formula	symmetry	system	functional	remark	result
Mo₂SeS₃	-	2D sheet, uniaxial ε = +1.2% along the shortest lattice translation	Stillinger-Weber (force field)	-	E_strain 1.235 meV atom⁻¹; uniaxial membrane stress (negative in compression) 1.127 N/m
gadolinium hexaboride	Pm3̄m	-	DFT-PBEsol	-	total magnetic moment per atom 1.0 μB per atom
MgZn₂O₃	Cmc2₁	-1% uniaxial deformation along [010]	DFT-PBEsol	-	E_strain 0.459 meV atom⁻¹; applied uniaxial stress (σ > 0 for tension) -1.139 GPa
AgAu₂	Immm	-4.5% biaxial strain parallel to (001)	PET-OMat-S (machine-learned potential)	-	lowest optical phonon frequency at Γ (imaginary shown as negative) 66.40 cm-1
AuAgIn₂Sn₆	C2	-	PET-OMat-S (machine-learned potential)	-	enthalpy of formation -0.1 eV per atom
δ-MgB₂H₈	-	+0.5% biaxial strain parallel to (100)	DFT-r2SCAN	-	average electron effective mass 0.60 m_e
Ga3Al5N8	P3m1	P3m1 order with 12% unlike pairs	WC	doubtful: it includes the strain energy of another functional's geometry	E_rel (reference: P3m1 ordering, 38% unlike pairs) -0.390 meV atom⁻¹
L12 Ag3Au	Pm-3m	-	DFT-PBE	-	density of states within about 0.2 eV of the Fermi energy 0.275 states/eV per atom
CdZn₂S₂Te	P3m1	-0.5% biaxial strain parallel to (112̄0)	Stillinger-Weber (force field)	-	mean atomic volume 24 A^3/atom
Pb3STe2	Cmcm	-	optB86b-vdW	-	calculated band gap 0.3 eV
Cr3GaO	Pm-3m	at 10 GPa	vdW-DF-cx	-	mean atomic volume 11 A^3/atom
orthorhombic perovskite potassium niobate	-	-	GW (G0W0 from PBE)	-	calculated direct band gap 4.064 eV
Pb₃SeTe₂	P6̄m2	at the lattice parameters of Ca₃SeTe₂	HSE06@PBE	-	calculated band gap 0.4 eV
Nb4Co7Cu	P2/m	+1% uniaxial strain along [001]	DFT-PBE	-	density of states within about 0.4 eV of the Fermi energy 1.531 states/eV per atom; E_strain 0.923 meV atom⁻¹; applied uniaxial stress (σ > 0 for tension) 2.240 GPa
Ti₄GaC₂Bi	P6̄m2	-	DFT-PBE	-	density of states within about 0.2 eV of the Fermi energy 0.482 states/eV per atom
Ga₃NSb₂	I4̄m2	-	DFT-PBEsol	-	mean atomic volume 22 A^3/atom